First-principles data

When negative charge carriers (e⁻) in BaAg₂TiF₈ (space group #10) is calculated with r2SCAN with spin–orbit coupling (remark: The electrons are so heavy that they may hop rather than move in bands, which the calculation assumes), the maximum power factor per unit relaxation time (PF/τ) at 300 K is 4.4 ×10¹⁰ W/(m K² s), the maximum power factor per unit relaxation time (PF/τ) at 600 K is 4.7 ×10¹⁰ W/(m K² s) and the maximum power factor per unit relaxation time (PF/τ) at 900 K is 4.2 ×10¹⁰ W/(m K² s). When In2CrTe4 (space group P-3m1) (at 300 K) is calculated with r2SCAN+rVV10, the force from third-order IFCs as % of that from second-order IFCs at classical thermal displacements is 23, the percentage contribution of four-phonon processes to the scattering of heat-carrying phonons is 11 and the percentage contribution of tunneling to thermal conductivity is 1.